formula	space group	case	theory	remark	result
Ga2B4As3N3	P3m1, trigonal	-	r2SCAN meta-GGA	-	formation energy -0.16 eV/atom
intermetallic HfRhNiCu	Pmmm, orthorhombic	-1.6% biaxial strain in the (001) plane	WC	-	density of states within about 0.2 eV of the Fermi level 0.260 states/eV per atom; mean Fermi velocity 3.048 10⁵ m/s; energy relative to the unstrained cell 7.508 meV/atom; mean in-plane stress, positive in tension -5.859 GPa
rock-salt InTe	-	-	rSCAN	-	density of states within about 0.2 eV of the Fermi level 0.483 states/eV per atom; mean Fermi velocity 9.453 10⁵ m/s
MgZrO3	R-3	on the lattice of MgTiO3	r2SCANh	-	theoretical band gap 5.98 eV
NaLa2InTe4 (sodium lanthanum indium telluride)	P2/m, monoclinic	-	r2SCAN meta-GGA	-	lowest optical phonon at the zone centre (negative if imaginary) 39.44 cm⁻¹
Au2GeSb	R-3m, rhombohedral	-	PET-OMAD-S (machine-learned potential)	doubtful: it relaxed to a cell whose proportions differ from the given one's by over 8%	lowest optical phonon at the zone centre (negative if imaginary) 77.41 cm⁻¹
Zn3Cd2Se3TeS	Cm, monoclinic	-	DFT (PBEsol)	-	bulk modulus 57 GPa
ZrCu2Ge	P63/mmc	-	MACE-MPA-0 (machine-learned potential)	-	lowest optical phonon at the zone centre (negative if imaginary) 86.59 cm⁻¹